Ta5TiWCo5 (space group Cm) was studied in GGA-PBEsol (remark: not the ground state), where its electronic density of states near the Fermi level (within about 0.4 eV) equals 1.026 states/eV per atom, its spin polarization near the Fermi level equals 5.27 %, its maximum spin magnetic moment on a single atom equals 1.200 μB and its mixing energy relative to Ti₆WCo₅ and Ta₆WCo₅ in the Immm structure equals 0.471 meV/atom.

Within LDA, a neutral Au vacancy defect (10-fold site) in Al₂Au₄CaSc (space group R3̄m, No. 166) (cell size N_atoms = 32) is found to have an electronic density of states near the Fermi level (within about 0.4 eV) of 0.418 states/eV per atom.

Within GGA-PBEsol, a neutral Cu vacancy defect in CaCu₄Mg₂ (space group I4/mmm, No. 139) (cell size N_atoms = 28) is found to have an electronic density of states near the Fermi level (within about 0.4 eV) of 0.387 states/eV per atom.

Neutral antisite Zr on the Ag sublattice in AgZr₅ (space group P4/mmm, No. 123) (cell size N_atoms = 24) was studied in r²SCAN, where its electronic density of states near the Fermi level (within about 0.4 eV) equals 1.194 states/eV per atom.

Neutral antisite Fe on the Sn sublattice in Fe₃Hf₂Sn (space group P6₃/mmc, No. 194) (cell size N_atoms = 36) was studied in MS-PBEl, where its electronic density of states near the Fermi level (within about 0.4 eV) equals 0.592 states/eV per atom, its spin polarization near the Fermi level equals -15.74 %, its total spin magnetic moment of the cell equals 30.17 μB and its maximum spin magnetic moment on a single atom equals 2.516 μB.

Pd substituting for Cu in Hf3Co2Cu (space group P4/mmm) (1 in 4) was studied in BEEF-vdW, where its electronic density of states near the Fermi level (within about 0.4 eV) equals 0.908 states/eV per atom, its spin polarization near the Fermi level equals 2.31 %, its total spin magnetic moment of the cell equals 5.4 μB and its maximum spin magnetic moment on a single atom equals 0.948 μB.

A neutral Ta vacancy defect (next to 8 Mo) in IrMo₃Ta₄ (space group Pmmm, No. 47) (cell size N_atoms = 32) was studied in r²SCAN, where its electronic density of states near the Fermi level (within about 0.4 eV) equals 0.625 states/eV per atom.

Within r²SCAN, a neutral C vacancy defect (site 2 of 4) in ordered Hf₀.₈₇₅Ti₀.₁₂₅C (space group P4/mmm, No. 123) (cell size N_atoms = 32) is found to have an electronic density of states near the Fermi level (within about 0.4 eV) of 0.170 states/eV per atom.

Cu substituting for Mg in MgZrPtPd (space group F-43m) (1 in 8) was studied in OFR2, where its electronic density of states near the Fermi level (within about 0.4 eV) equals 0.596 states/eV per atom.

Mn substituting for Cu (site 3 of 3) in Pt2Cu5Zn (space group Pbam) (1 in 20) was studied in r²SCAN, where its electronic density of states near the Fermi level (within about 0.4 eV) equals 0.235 states/eV per atom, its spin polarization near the Fermi level equals -5.64 %, its total spin magnetic moment of the cell equals 4.55 μB and its maximum spin magnetic moment on a single atom equals 3.978 μB.

Within rev-vdW-DF2, AuCu₂Pd₆Sn₃ (space group Pmmm, No. 47) is found to have an electronic density of states near the Fermi level (within about 0.4 eV) of 0.448 states/eV per atom.

Within rVV10, SrMg2Ag9 (space group R-3m) is found to have an electronic density of states near the Fermi level (within about 0.4 eV) of 0.334 states/eV per atom.

A neutral Nb vacancy defect (site 4 of 6) in Au₃Nb₁₃ (space group Pmmm, No. 47) (cell size N_atoms = 32) was studied in r²SCAN+rVV10, where its electronic density of states near the Fermi level (within about 0.4 eV) equals 0.991 states/eV per atom.

Within r²SCAN, the neutral Mg self-interstitial in AuMg₃N (space group Pm3̄m, No. 221) (cell size N_atoms = 40) (remark: doubtful) is found to have an electronic density of states near the Fermi level (within about 0.4 eV) of 0.288 states/eV per atom.

Au₂CuIn₂Sn (space group P4̄m2, No. 115) was studied in r²SCAN, where its electronic density of states near the Fermi level (within about 0.4 eV) equals 0.355 states/eV per atom.

Ni-site Co in epsilon-FeSi-type nickel monosilicide (1 out of 16) was studied in LDA (remark: doubtful: the average over energy may be far from the value at the Fermi level itself, and can even change the other way), where its electronic density of states near the Fermi level (within about 0.4 eV) equals 0.356 states/eV per atom.

Within r²SCAN, Ag₄EuIn₈ (space group C2/m, No. 12) is found to have an electronic density of states near the Fermi level (within about 0.4 eV) of 0.457 states/eV per atom, a spin polarization near the Fermi level of 32.82 % and a maximum spin magnetic moment on a single atom of 6.549 μB.

Within r²SCAN+SOC, Ta substituting for Ti in TiMo2Si2C5 (space group R3m) (1 in 4) is found to have an electronic density of states near the Fermi level (within about 0.4 eV) of 0.354 states/eV per atom.

TaNbCN (space group P3m1) was studied in r²SCAN, where its electronic density of states near the Fermi level (within about 0.4 eV) equals 0.364 states/eV per atom.

Within EV93, DyIn₄Ti₂ (space group I4/mmm, No. 139) (remark: doubtful: the cells may be in different spin or electronic states, so their differences needn't come from the stated change) is found to have an electronic density of states near the Fermi level (within about 0.4 eV) of 1.487 states/eV per atom, a spin polarization near the Fermi level of -40.28 % and a maximum spin magnetic moment on a single atom of 4.587 μB.

C-site F in CPSc₃ (space group Cmcm, No. 63) (1 out of 6) was studied in GGA-PBEsol (remark: doubtful: the average over energy may be far from the value at the Fermi level itself, and can even change the other way), where its electronic density of states near the Fermi level (within about 0.4 eV) equals 0.748 states/eV per atom.

Ca substituting for Co in Co (space group Fm-3m) (1 in 27) was studied in r²SCAN, where its electronic density of states near the Fermi level (within about 0.4 eV) equals 0.730 states/eV per atom, its spin polarization near the Fermi level equals -65.25 % and its maximum spin magnetic moment on a single atom equals 1.962 μB.

Within HSE, MgCdHg2Te4 (space group P4mm) is found to have an electronic density of states near the Fermi level (within about 0.4 eV) of 0.374 states/eV per atom.

Within TM, CoGeNi₃Si₃ (space group R3, No. 146) is found to have an electronic density of states near the Fermi level (within about 0.4 eV) of 0.357 states/eV per atom.